formula, symmetry, case, theory, remark, result
InF3 (01-12), -, "reaction In(SCH3)* + F* + CH3SH(g) → In(SCH3)2* + HF(g) at a top In atom (originally bonded to 6 F), simulation cell with a 1.17 nm² cross-section parallel to the surface", ωB97M-V//r2SCAN+rVV10, not checked against measurements, energy change on ligand uptake 0.07 eV
aqueous species WO2(C3H3O4)2(OH)⁻, -, "distorted octahedral, singlet, ligand bound by 3 carboxyl O, protonated at carboxyl O ×2; ligand, in any protonation state: malonate", ωB97M-V/SMD//B3LYP-D4 with no outer waters, -, smallest W–O_carboxyl WBI 0.21; W–O(ligand carboxyl) Wiberg bond order (max.) 0.52; smallest Wiberg bond order between W and an oxo ligand 1.64; highest W–oxo Wiberg bond order 1.66; Wiberg index W_W–OH 0.86
SiI/CoSi2(110) with mixed Co/Si termination, -, -, rev-vdW-DF2, -, shortest Si–Co bond length between adsorbate and surface 2.54 Å; shortest adsorbate-surface Si-Si bond length 2.60 Å; Si–I bond distance in the adsorbate 2.48 Å
hydroxylated (-111) surface of monoclinic ZrO2 with 4.5 bridging OH groups per nm², -, "band of the bend of OH bonded to Hf and Zr (mixed with the Hf-O stretch of OH bonded to Hf and Zr; the lower in wavenumber of 2 such; one mode per cell) at the reacting site after the step O-H* + HfCl4 → O-HfCl3* + HCl, cell covering 1.3 square nanometres", PBEsol, such values missed their lab check in r2SCAN+rVV10; the product may have lower forms, harmonic frequency 464 cm-1
aqueous-phase oxidation of GeH3-SiH3 (a cluster representing SiGe) at the Ge-Si bond by the ClO⁻ ion, -, "3 extra explicit waters, c(etchant) = 1 mol/L, oxidation in one step", r2SCAN-D4/SMD//B3LYP-D4, "this method missed its lab check; the change with temperature is unreliable; only the oxidant's O transfer was searched, and its Cl transfer may be much faster; ωB97M-V's barriers for Ge and SiGe are far above those from measured etch rates", log10(k_Eyring/s⁻¹) per bond at 80 °C with 1 mol/L etchant 6.7
"initially bare Cu(111), then modified (added Cl: 6.1 per nm²)", -, "recoil ejection of CuCl from the surface, kick along the outward normal to the group CuCl as a whole with ligands that it shared with its neighbours, which has 9 Cu-Cu and 2 Cl-Cu bonds to the surface and whose Cu lies 1.86 Å below the highest atom, 0.66 nm² cell at 0 K, one trajectory after a recoil of 6.766 eV", r2SCAN molecular dynamics, -, E_k of CuCl normal to the surface (t = 15.18 fs) 6.16 eV; E_k of CuCl normal to the surface (t = 30.37 fs) 5.30 eV; E_k of CuCl normal to the surface (t = 45.85 fs) 4.57 eV; E_k of CuCl normal to the surface (t = 62.72 fs) 3.90 eV; E_k of CuCl normal to the surface (t = 81.31 fs) 3.34 eV; E_k of CuCl normal to the surface (t = 103.49 fs) 2.86 eV
lone O ad-atom on Au(111), -, -, transition-state theory on r2SCAN+rVV10, this method missed its lab check on barriers, "rate constant k_hop(25 °C) per path, easiest direction 13000 s⁻¹; rate constant k_hop(100 °C) per path, easiest direction 740000 s⁻¹; rate constant k_hop(250 °C) per path, easiest direction 7.5e+07 s⁻¹; rate constant k_hop(400 °C) per path, easiest direction 9.8e+08 s⁻¹"
non-crystalline Ga2O3, -, "one Ar atom, at one cell's bottleneck, in a ring of 5 Ga and 5 O atoms, centred 1.67 Å from the nearest atom of the undisturbed glass, closest contact Ar to O 2.36 Å", r2SCAN on r2SCAN+rVV10 geometries, "not checked against measurements; a learned potential made the glass; bonds of the glass change; a lower path may be missing; the top is approximate, as no saddle converged", "permeation barrier (highest point on the lowest-barrier path through the glass, relative to the free gas) 5.02 eV; activation energy for diffusion, from the most stable site to the top of the easiest path through the glass 4.50 eV"
gaseous Mo(SiH2Br)Br3, -, -, ωB97M-V//ωB97X-D3(BJ), "the singlet is spin-contaminated, so the true gap may be twice this", E(singlet) − E(triplet) 37.7 kJ mol⁻¹
α-cristobalite SiO2(101) with 4.9 single silanols per nm², -, "band of the bend of OH bonded to C and Hf (the lower in wavenumber of 2 such; one mode per cell) at the reacting site after the step O-HfCl3* + glycol → O-HfCl2(OCH2CH2OH)* + HCl (earlier: HfCl4 binds at O-H and loses Cl as HCl), 1.6 nm² cell", r2SCAN+rVV10, "not checked against measurements; the product may have lower forms; less sure, as it couples to atoms that were held", "infrared intensity I_⊥ (per cell, field perpendicular to the surface plane) 0.3 km/mol"
hexagonal La2O3, -, "N_O, μ_tot(q = +5) = 0 μB, μ_tot(q = +4) = 1 μB", r²SCAN, an unsure charge correction; the host also self-traps holes; such energies were too low in their lab check, vertical hole photoionization energy of the defect in charge state +5 1.65 eV
clean InAs(110) surface, -, "reaction Te(C2H5)2(g) → TeC2H5* + C2H5* (dissociative adsorption; TeC2H5 goes to the In atom and C2H5 to the As atom) at two bonded surface atoms (bare In and bare As), cell cross-section 1.57 nm² parallel to the surface", HSE06-D3(BJ)//r2SCAN+rVV10, not checked against measurements, "binding energy before reaction (negative if bound) -1.62 eV; energy of reaction, from isolated reactants to product -1.85 eV"
α-AlF3(01-12) at its sixfold site, -, "reaction Al(CH3)2* + F* + CH4(g) → Al(CH3)3* + HF(g) at a top Al atom (originally bonded to 6 F), 1.92 nm² cell", ωB97M-V//r2SCAN+rVV10, not checked against measurements, energy change on ligand uptake 2.77 eV
Sb_6 on ML 1T-SnS2, -, unreacted adsorbed state, HSE06+D3(BJ)//r2SCAN+rVV10, the same calculation in r2SCAN+rVV10 missed its lab check; the flat form isn't level, heaped or upright minus flat-lying energy difference -1.91 eV
cation-codoped polar orthorhombic ZrO2 containing Mg (3.12% of cation sites) and W (3.12% of cation sites), -, "σ = 0, one Zr30MgWO64 SQS supercell, coherent polarization reversal with polar/spacer layer exchange", PBEsol, the same calculation in r2SCAN+rVV10 missed its lab check; another path to the same state is lower; real films switch at far lower fields, "E_c (intrinsic, max. path slope, forward) 12.0 MV/cm; E_c,int from the path's maximum slope, backward direction 12.3 MV/cm"
near-surface diffusion of O deeper into Ni/Si-terminated NiSi(010), -, "axes b < a < c, 1.7 O atoms/nm², from its most stable site on the surface to that up to 2.15 Å deep", rev-vdW-DF2, "not checked against measurements; a whole plane shifted sideways, so it may depend on the slab's size; a lower route may have been missed", overall barrier height excluding zero-point energy 3.46 eV
WSi2, I4/mmm, "free-standing 2.95 nm thick (110) film, 13 atomic layers", r²SCAN, -, density of states at the Fermi level 0.229 states/(eV atom)
c-Si, -, "Se_Si-Te_Si pair, charge +1, spin 1/2, about C3v symmetry, nucleus: Si with 4 Si at 2.35 to 2.36 Å, 3.87 Å from the atom with the most spin, mean of 3 alike", r2SCAN on HSE06 geometries, probably depends on the cell's size; sensitive to the k-mesh; the isotropic part lacks core polarization, isotropic hyperfine constant a(²⁹Si) -14.8 MHz; anisotropic HF interaction constant b for ²⁹Si (defined by A∥ = a + 2b) -0.79 MHz
Cl substituting for Si at the coincidence interface of C54 TiSi2(001) with N-terminated TiN(111), -, "substituting for Si 2.8 Å from the interface plane, 1 solute per 1.38 nm², 7:19 surface-cell match, 4.2° rotation, TiN strained -3.1% and -3.6%, a < b < c setting", r²SCAN, "not checked against measurements; an idealized interface, with no sites tried inside the TiN; may depend strongly on the coverage", "solute segregation energy, referenced to a substitutional site in bulk TiSi2 (negative values favour segregation) -1.17 eV"
the aqueous equilibrium [Zr(HPO4)(H2PO4)(OH)(H2O)5] ⇌ [Zr(HPO4)2(OH)(H2O)2]⁻ + 3 H2O + H⁺, -, "ligand, in any protonation state: phosphate", r2SCAN-D4/SMD//B3LYP-D4 with 12 explicit outer waters, the same calculation in ωB97M-V/SMD missed its lab check; the method's mean absolute error on like measurements is 2.6 log units, acid ionization constant (pK_a) at 25 °C 2.2
non-crystalline In-Zn oxide of metal composition In:Zn = 1:2, -, "O atom (bonded to 4 Zn; 2.93 Å from the defect) at an O vacancy holding two H (charge +2; as one H on metal and a hydroxyl; the missing O was bonded to 2 In and 2 Zn; nearest metals Zn at 1.9 Å, In at 2.4 Å, Zn at 2.7 Å, In at 2.7 Å and Zn at 3.1 Å)", r²SCAN, "not checked against measurements; a learned potential made the glass; without the cell's charged background, about 0.2 eV higher per unit of positive charge; with the core hole its sign may differ", "initial-state O 1s binding energy relative to the average for oxygen in the defect-free film 0.30 eV; O 1s binding energy shift in the initial-state approximation, relative to the same atom without the defect 0.05 eV"
non-crystalline Ga-Zn oxide of metal composition Ga:Zn = 1:2, -, "Zn atom (bonded to 5 O; 2.77 Å from the defect) at interstitial H (charge +1; as a hydroxyl; nearest metals Zn at 2.3 Å, Zn at 2.5 Å, Ga at 2.6 Å, Zn at 2.8 Å and Zn at 2.9 Å)", LAK on r2SCAN geometries, such values missed their lab check; a learned potential made the glass, zinc-67 quadrupolar coupling C_Q -24.9 MHz
perovskite-phase SrHfO3 with 2 sodium substituted for strontium and 1 oxygen vacancy for every 8 formula units, -, "unstressed, most stable arrangement identified, Pm space group", r2SCAN+rVV10, not checked against measurements, average bond length at the Sr sites 2.673 Å; shortest Sr bond length 2.445 Å; effective coordination number (ECN) of strontium 8.1; greatest distance of any Sr atom from its ideal site 0.24 Å; average bond length at the Na sites 2.536 Å; shortest Na bond length 2.415 Å
reaction AlH3(N(CH3)3)* → AlH2(N(CH3)3)* + H* on Mo(110) precovered with 2.3 acac per nm², -, "1.75 nm² cell, acac: acetylacetonate", harmonic transition-state theory on r2SCAN+rVV10//rev-vdW-DF2, "the same calculation in rev-vdW-DF2 missed its lab check on clean surfaces' barriers; the layer has a lower arrangement that the search missed; may be too fast, as any rise to the separated fragments isn't counted", "log10 of the reactive sticking probability at 300 °C, assuming no blocking by the layer 0.0"
SiO2/Si(001) (model 3), -, "Si dangling bond (backed by three Si, a centre of the Pb family) with added S near the interface, Si side of interface 1, d = 0.9 Å", r²SCAN, "one site in one model; the site was built around H, so may be tight; a lower structure may be missing; the passivant also bonds to other atoms; its rebonding leaves an atom further out short of a bond; not checked against measurements", "passivation reaction energy (negative if exothermic) exchanging atoms with orthorhombic S8 (Fermi level at mid-gap of Si) -1.30 eV; passivation energy ΔE_pass with H2S as precursor and H2 as by-product (negative = exothermic), E_F at midgap of Si -1.02 eV"
beta-Si3N4, -, "Ir_i, charge +2, spin 1/2, about Ci symmetry, nucleus: Si with 4 N at 1.72 to 1.81 Å, 3.45 Å from the atom with the most spin, mean of 2 alike", DD-PBE0 on HSE06 geometries, -, integrated spin magnetization in the atom's Voronoi volume 0.000 electrons
vapor-phase conversion of NiCl2 and Zn(C2H5)2 into Ni(C2H5)Cl and Zn(C2H5)Cl by exchange of ligands, -, -, collision-limit rate theory on ωB97M-V//ωB97X-D3(BJ), "not checked against measurements; no saddle was found, and the real rate may be far lower; one step's saddle wasn't found in DFT; needs a change of spin, so may be far slower; the pair may be trapped as a complex", base-10 logarithm of an upper bound to the singlet-path bimolecular rate constant in cm³ molecule⁻¹ s⁻¹ at 100 °C in the high-pressure limit -9.6; base-10 logarithm of an upper bound to the singlet-path bimolecular rate constant in cm³ molecule⁻¹ s⁻¹ at 200 °C in the high-pressure limit -9.5; base-10 logarithm of an upper bound to the singlet-path bimolecular rate constant in cm³ molecule⁻¹ s⁻¹ at 300 °C in the high-pressure limit -9.5; base-10 logarithm of an upper bound to the singlet-path bimolecular rate constant in cm³ molecule⁻¹ s⁻¹ at 400 °C in the high-pressure limit -9.5
"antipolar Pbca phase of Hf0.5Zr0.5O2 with La and P substituted on 3.12% and 3.12% of the cation sites, respectively", -, "fully relaxed Hf15Zr15LaPO64 supercell, one special quasi-random structure", HSE06 on r2SCAN+rVV10 geometries, not checked against measurements, relative energy (polar Pca2_1 phase = 0) 10.3 meV per formula unit
bare GaN(10-10), -, "ordered monolayer of the carboxylic acid C7H5F9O2 (R-COOH → RCOO* + H*, R = 1H,1H,2H,2H-perfluorohexyl, H* on a surface anion)", r2SCAN+rVV10 on rev-vdW-DF2 geometries, "not checked against measurements; a small difference, which magnifies errors", "incremental reaction energy per added molecule (2.03 → 2.43 nm⁻², negative if exothermic) -3.9 eV; incremental reaction energy per added molecule (2.43 → 3.04 nm⁻², negative if exothermic) -4.6 eV"
"(111) crystal plane of beta-phase PbF2, as a surface", -, "reaction Pb* + 2 F* + 2 Al(CH3)3(g) → Pb vacancy + Pb(CH3)2(g) + 2 AlF(CH3)2(g) at a top Pb atom (originally bonded to 7 F), simulation cell with a 1.35 nm² cross-section parallel to the surface", ωB97M-V//r2SCAN+rVV10, r2SCAN+rVV10 missed its lab check on which materials etch; may include a rearrangement of the surface; the vacancy's form may be peculiar to r2SCAN+rVV10, overall ΔE per removed atom 1.58 eV
gaseous PtCl(CO), -, name: carbonylchloroplatinum, G0W0@ωB97X-D3(BJ)//ωB97X-D3(BJ), not checked against measurements, "binding energy of occupied level 7 counted down from the HOMO, degenerate levels counted once 12.6 eV; binding energy of occupied level 8 counted down from the HOMO, degenerate levels counted once 17.1 eV; binding energy of occupied level 9 counted down from the HOMO, degenerate levels counted once 17.8 eV; binding energy of occupied level 10 counted down from the HOMO, degenerate levels counted once 20.3 eV; binding energy of occupied level 11 counted down from the HOMO, degenerate levels counted once 23.9 eV; binding energy of occupied level 12 counted down from the HOMO, degenerate levels counted once 36.1 eV"
"thermal ALD of W on W(110) from WH2Cp2, then NH3", -, "doses: 10 Pa for 2 s then 100 Pa for 10 s, with 5 s purges", a mean-field microkinetic model on RPBE//rev-vdW-DF2 (worse than guessing on published processes), "this model missed its lab check; the precursor already loosens a ligand as it lands; the model has no sink for the precursor's carbon, so any that stays limits growth; saturation is unsure, as dense layers rebuild the surface; no growth of W, with solid C favoured; that may be false, as this functional puts deposition too far uphill", net W GPC at 100 °C 0.00 atoms/nm²; net W GPC at 200 °C 0.00 atoms/nm²; net W GPC at 300 °C 0.00 atoms/nm²; net W GPC at 400 °C 0.00 atoms/nm²